Calculated properties

Q: What does r2SCAN+rVV10 give for Cl₂ adsorbate on the clean (110) face of rutile-structured SnO₂ (coverage 0.78 per nm², intact) (remark: at best metastable, as a reacted form is lower in r2SCAN+rVV10)?
A: The surface preparation energy (distortion to the adsorption geometry) is 0.22 eV, the energy cost of distorting the adsorbate from its free geometry to its adsorbed geometry is 0.07 eV, the adsorbate-surface interaction energy relative to the deformed fragments is -1.16 eV, the dispersion component of the adsorption energy from the nonlocal correlation functional is -0.26 eV, the zero-point vibrational energy difference upon adsorption is 0.03 eV and the highest-frequency harmonic mode of the adsorbate is 415 cm⁻¹.

Q: What does r2SCAN molecular dynamics give for one impact of a neutral 5 eV Cl atom on reconstructed β-Si₃N₄(0001) without any termination (incident along the normal, on a line that passes 1.78 Å from N 0.8 Å below the top and 0.46 Å from Si 1.9 Å below the top, slab at 0 K, depths below the host's highest atom, negative above it) (remark: the total energy wasn't well conserved; one trajectory, not a mean)?
A: The change in potential energy ΔU at t = 1.3 fs is -0.36 eV, the change in potential energy ΔU at t = 12.9 fs is -0.64 eV, the change in potential energy ΔU at t = 24.1 fs is -0.87 eV, the change in potential energy ΔU at t = 35.8 fs is 0.36 eV, the change in potential energy ΔU at t = 47.1 fs is 2.94 eV and the change in potential energy ΔU at t = 61.1 fs is 2.06 eV.

Task: estimate the rev-vdW-DF2//r2SCAN+rVV10 result for the reaction Si-O-H* + SiMe3(NMe2) → Si-O-SiMe3* + HNMe2 (next cycle's ligand exchange; following O-H* + SiCl4 → O-SiCl3* + HCl and then O-SiCl3* + H2O → O-SiCl2(OH)* + HCl and then O-SiCl2(OH)* + H2O → O-SiCl(OH)2* + HCl and then O-SiCl(OH)2* + H2O → O-Si(OH)3* + HCl; the grafted Si is bonded to one O of the surface) on OH-terminated α-cristobalite SiO₂(101) with 4.9 OH nm⁻² as single silanols (1.63 nm² cell) (remark: r2SCAN+rVV10 missed its lab check on barriers; a barrierless path may exist).
Answer: E_act (adsorbed reactants → TS) 0.70 eV, energy of the transition state with respect to the infinitely separated reactants -0.24 eV and reverse barrier from the adsorbed products 0.98 eV

Task: estimate the rev-vdW-DF2 result for an ordered monolayer of the alcohol C8H18O (R-OH → RO* + ½ H2, R = octyl) on bare (111)-oriented iridium surface (remark: this kind of calculation missed its lab check).
Answer: packing density with the lowest energy per molecule among 3.93, 4.49 and 5.24 3.93 molecules/nm²

Q: What does PBEsol on HSE06 geometries give for a chlorine–yttrium defect pair (Cl_{O}–Y_{Al}) in corundum (Al₂O₃) (charge 0, spin 1/2, about C1 symmetry, nucleus: Cl with 3 Al at 2.12 to 2.24 Å and 1 Y at 2.44 Å, part of the defect, 2.44 Å from the atom with the most spin) (remark: this charge is never the stable one)?
A: The ³⁵Cl nuclear quadrupole coupling constant e²qQ/h is 16.2 MHz and the local spin population from Voronoi analysis is 0.048 electrons.

Task: estimate the HSE06 on r2SCAN geometries result for a Ga atom (bonded to 4 O; 2.84 Å from the defect) at interstitial H (charge -1; as a hydroxyl; nearest metals Ga at 2.4 Å, Ga at 2.5 Å, Ga at 2.6 Å, Ga at 2.8 Å and Zn at 3.0 Å) in amorphous Ga-Zn oxide (Ga:Zn = 2:1) (remark: such values missed their lab check; a learned potential made the glass; metals trap two of the electrons; includes a lasting rearrangement of the glass).
Answer: nuclear quadrupole coupling constant C_Q of ⁷¹Ga 17.5 MHz

Q: What does PBEsol on HSE06 geometries give for a calcium–fluorine defect pair (Ca_{Y}–F_{O}) in C-type Y₂O₃ (charge +1, spin 1/2, on the Y site with 6 O at a mean 2.28 Å, about C1 symmetry, nucleus: Ca with 5 O at 2.28 to 2.48 Å and 1 F at 2.43 Å, part of the defect, 2.48 Å from the atom with the most spin)?
A: The ⁴³Ca nuclear quadrupole coupling constant is -4.39 MHz and the local spin population from Voronoi analysis is -0.001 electrons.

Q: What does HSE06 on r2SCAN geometries give for an O atom (bonded to 2 In and 1 Zn; 2.77 Å from the defect) at interstitial H (charge -1; as H on metal; nearest metals Zn at 1.6 Å, Ga at 1.8 Å, In at 2.8 Å, In at 3.1 Å and In at 3.3 Å) in amorphous 2:1:2 indium-gallium-zinc oxide (remark: such values missed their lab check; a learned potential made the glass; usually not the lowest form at this charge)?
A: The ¹⁷O NMR quadrupolar coupling parameter C_Q is 5.24 MHz.

Q: What does r2SCAN+rVV10 on r2SCAN geometries give for the recoil ejection of H from the surface of (110) face of silicon with one hydrogen atom bonded to each outermost atom (kick 25° from the outward normal at a random open azimuth to the H atom, which has 1 H-Si bond to the surface and is outermost, 1.25 nm² cell at 0 K) (remark: the same calculation in r2SCAN missed its lab check on differences between elements' cohesive energies)?
A: The rigid dissociation energy for loss of neutral H (no atoms relaxed) is 3.50 eV.

Q: What does HSE06 give for interstitial H near the interface of SiO2 on relaxed Si0.25Ge0.75(001) (5.7 Å into the amorphous SiO2 from interface 2, bonded to 1 O at charge +1, bonded to 1 Si at charge -1) (remark: one site in one model; its depth differs with its charge)?
A: The total spin moment in charge state -1 is 0.00 μ_B, the shortest bond distance from the H atom, to a neighbouring Si, charge state -1 is 1.496 angstrom and the IAO partial charge on H (charge state -1) is -0.25 e.

Task: estimate the HSE06 on r2SCAN geometries result for an O atom (bonded to 1 In and 2 Ga; 3.99 Å from the defect) at an O vacancy (charge +2; the missing O was bonded to 1 In, 2 Ga and 1 Zn; nearest metals In at 1.9 Å, Ga at 2.2 Å, Zn at 2.2 Å, Ga at 2.3 Å and Zn at 2.9 Å) in amorphous 2:1:1 indium-gallium-zinc oxide (remark: such values missed their lab check; a learned potential made the glass).
Answer: ¹⁷O NMR quadrupolar coupling parameter C_Q 7.10 MHz

Task: estimate the HSE06 ΔSCF on r2SCAN+rVV10 geometries result for a C atom (in C6H14O2Ti; bonded to H, O and 2 C; one of 2 alike) of the adsorbed product of the step O-H* + O-Ti(OiPr)3* → (O)2Ti(OiPr)2* + iPrOH (earlier: Ti(OiPr)4 binds at O-H and loses OiPr as iPrOH) on a-InGaZnO₄ functionalized with OH at 6.9 groups/nm² (coverage 0.86 per nm²) (remark: not checked against measurements; one small patch, and a learned potential made the glass; the surface is metastable, as it has a lower form; the product may have lower forms).
Answer: core-level C 1s binding-energy shift (relative to C bonded to H, O and 2 C in gaseous Ti(OiPr)4) -0.44 eV

Task: estimate the PBEsol ΔSCF on r2SCAN geometries result for a scandium–copper defect pair (Sc_{Hf}–Cuᵢ) in m-HfO₂ (charge +2, atom: Sc with 7 O at 2.04 to 2.30 Å and 1 Cu at 2.55 Å, part of the defect) (remark: such values missed their lab check, which had only other elements).
Answer: Sc 2p BE shift referenced to the scandium-on-hafnium defect with charge -1 0.57 eV

Q: What does ωB97M-V/C-PCM//B3LYP-D4 give for the aqueous cleavage of the Si-N bond of SiF3-NHSiH3 (a cluster model of silicon nitride) by F⁻ (2 further explicit waters, etchant at 1 mol/L, associative path) (remark: this method missed its lab check; in ωB97M-V/SMD it lies below a neighboring minimum, so is no barrier from that side)?
A: The Gibbs free energy of TS2 (Si–O bond formation) relative to the separated reactants at 25 °C is -17.9 kJ/mol.

Q: What does PBEsol on r2SCAN geometries give for Os on Ta's site in TaC (space group Fm-3m) (remark: not checked against measurements)?
A: The dissolution energy of Os with elemental bulk Os and Ta as reference states is 3.94 eV.

Task: estimate the HSE06 on r2SCAN geometries result for a Zn atom (bonded to 4 O at 1.95 to 2.03 Å) (the lower in coupling of 2 such) in amorphous InZnO_x (In/Zn = 1/2) (defect-free, quenched sample 6) (remark: such values missed their lab check; a learned potential made the glass; the sign means little, as η is near 1).
Answer: ⁶⁷Zn NMR quadrupolar coupling parameter C_Q -15.4 MHz

Q: What does RPBE//rev-vdW-DF2 give for the dissociation step RhCl(CO)(ad) → RhCl(ad) + CO(ad) on Rh(211) precovered with 5.6 × 10¹⁴ CO/cm² (1.07 nm² cell) (remark: the saddle has no imaginary mode on a rigid slab; the saddle is mainly another motion than the bond's breaking)?
A: The reverse reaction barrier with respect to separately adsorbed products is 0.15 eV and the transition-state energy relative to that on the clean surface, both referenced to the gas phase is 0.99 eV.

Q: What does HSE06 on r2SCAN geometries give for a Zn atom (bonded to 4 O; 3.53 Å from the defect) at interstitial H (charge -1; as H on metal; nearest metals Ga at 1.5 Å, Ga at 2.6 Å, Zn at 2.9 Å, Zn at 3.0 Å and Ga at 3.1 Å) in amorphous GaZnO_x (Ga/Zn = 1/2) (remark: such values missed their lab check; a learned potential made the glass; usually not the lowest form at this charge; includes a lasting rearrangement of the glass)?
A: The ⁶⁷Zn NMR quadrupolar coupling parameter C_Q is 15.9 MHz.

Task: estimate the RPBE result for S at the (101̄3)[12̄10] symmetric tilt grain boundary of hcp Ru (one solute atom per 0.67 nm²) (remark: only its sign in r2SCAN was checked against measurements).
Answer: free-surface minus interface segregation energy per solute atom (Rice-Wang, negative = embrittling), with the solute at its as-cleaved surface site -2.49 eV

Task: estimate the HISS result for yttrium replacing titanium in anatase TiO₂ (space group No. 141) (net spin 2 μB at charge +1 and 1 μB at charge 0) (remark: the same atoms are lower as another defect; such values missed their lab check).
Answer: FWHM at 0 K of the luminescence from electron capture by a centre of charge +1 0.62 eV

Task: estimate the HSE06 result for a Si vacancy near the interface of SiO2 on 4H-SiC(1-100) (3.8 Å into the 4H-SiC from interface 2, at a site bonded to 4 C) (remark: one site in one model).
Answer: total spin moment in charge state -3 1 μ_B, shortest C-C distance across the vacancy in charge state -3 3.36 angstrom and Hirshfeld spin on the main spin-bearing atom, C, q = -3 0.54 μ_B

Task: estimate the binary-encounter-Bethe (BEB) theory on G0W0 levels//ωB97X-D3(BJ) result for gaseous EtCOOH (name: propionic acid) (remark: not checked against measurements).
Answer: electron energy at the peak of the ionisation cross section 85 eV

Q: What does r2SCAN give for an In atom (bonded to 6 O; 3.41 Å from the defect) at an O vacancy holding two H (charge 0; as two H on metals; the missing O was bonded to 3 In and 1 Zn; nearest metals In at 2.1 Å, In at 2.1 Å, Zn at 2.3 Å, In at 2.5 Å and Zn at 2.9 Å) in amorphous In-Ga-Zn oxide (In:Ga:Zn = 3:1:1) (remark: not checked against measurements; a learned potential made the glass; with the core hole its sign may differ)?
A: The ΔEB(In 1s, initial state) with respect to the pristine-film In average is -0.20 eV and the defect-induced initial-state shift in the In 1s binding energy of the same atom is 0.02 eV.

Task: estimate the PBEsol on HSE06 geometries result for Na on Al's site in wurtzite AlN (space group P63mc) (charge -1, spin 1/2, about Cs symmetry).
Answer: net spin magnetization summed over all Al sites 0.02 electrons, net spin magnetization summed over all N sites 0.96 electrons and net spin magnetization summed over all Na sites 0.03 electrons

Task: estimate the G0W0@ωB97X-D3(BJ)//ωB97X-D3(BJ) result for gaseous Mo(C4H6) (name: (butadiene)molybdenum) (remark: not checked against measurements; a ground state's spin is unsure).
Answer: binding energy of occupied level 1 counted down from the HOMO, degenerate levels counted once 5.8 eV, binding energy of occupied level 2 counted down from the HOMO, degenerate levels counted once 6.6 eV, binding energy of occupied level 3 counted down from the HOMO, degenerate levels counted once 7.1 eV, binding energy of occupied level 4 counted down from the HOMO, degenerate levels counted once 7.8 eV, binding energy of occupied level 5 counted down from the HOMO, degenerate levels counted once 8.2 eV and binding energy of occupied level 6 counted down from the HOMO, degenerate levels counted once 9.1 eV

Task: estimate the r2SCAN+rVV10//rev-vdW-DF2 result for HCl adsorbed on Al/Cu-terminated θ-CuAl2(101) (remark: the same calculation in rev-vdW-DF2 missed its lab check).
Answer: Ead (negative = bound) -0.25 eV

Q: What does r2SCAN+rVV10 give for one Kr atom in a-HfAl₂O₅ (at one cell's lowest site, centred 0.84 Å from the nearest atom of the undisturbed glass, closest contact Kr to O 2.70 Å, at rest) (remark: a learned potential made the glass; bonds of the glass change)?
A: The harmonic wavenumber ν̃ of the highest-frequency guest mode in a rigid glass matrix is 180 cm⁻¹, the 2nd highest harmonic eigenfrequency of the guest with the glass immobilised is 140 cm⁻¹ and the 3rd highest harmonic eigenfrequency of the guest with the glass immobilised is 80 cm⁻¹.

Task: estimate the HSE06 result for oxygen vacancy with incorporated hydrogen near the interface between amorphous ZrO₂ and the amorphous SiO₂ beneath it (0.3 Å into the amorphous ZrO2 from interface 1) (remark: one site in one model; includes a wider rearrangement of the stack; its depth differs with its charge; this method missed its lab check).
Answer: (+1/-1) charge transition level above the VBM of amorphous ZrO₂ 4.00 eV

Q: What does r2SCAN+rVV10+SOC give for Cr on W's site in free-standing monolayer WSSe (Janus 2H) (remark: its spin or shape changed in this method; such values missed their lab check)?
A: The (0/-1) acceptor level above the valence band is 1.33 eV, the (0/-1) acceptor level below the conduction band is 0.25 eV and the defect level ε(0/-1) with respect to the vacuum level is -4.09 eV.

Q: What does r2SCAN-D4//ωB97X-D3(BJ) give for an intermediate of the gas-phase ligand exchange MoCp2Cl2 + SiH3N(CH3)2 → Mo(N(CH3)2)Cp2Cl + SiH3Cl (singlet, whose only reacting bonds are the old Si-N and the new Mo-N) (remark: not checked against measurements)?
A: The ΔH(298 K) relative to separated reactants is 84.9 kJ/mol.

Q: What does RPBE give for O diffusion along the Σ9 (221)[1-10] symmetric tilt grain boundary in bcc W (remark: the same calculation in r2SCAN missed its lab check)?
A: The barrier to interstitial diffusion of O along [11̄0] is 1.38 eV and the barrier to interstitial diffusion of O along [114̄] is 1.38 eV.

Q: What does LAK on r2SCAN geometries give for an O atom (bonded to 1 Ga and 2 Zn; 2.91 Å from the defect) at an O vacancy holding two H (charge +2; as one H on metal and a hydroxyl; the missing O was bonded to 1 Ga and 3 Zn; nearest metals Ga at 1.8 Å, Zn at 1.9 Å, Zn at 2.5 Å, Ga at 3.2 Å and Zn at 3.2 Å) in amorphous GaZnO_x (Ga/Zn = 1/5) (remark: such values missed their lab check; a learned potential made the glass)?
A: The ¹⁷O NMR quadrupolar coupling parameter C_Q is 3.38 MHz.